Computed values

crystal  symmetry  method  mean bond length between the Mo site and its 11 nearest neighbours [Å]
molybdenum aluminum boride (MoAlB3)  Cm  DFT-PBEsol  2.390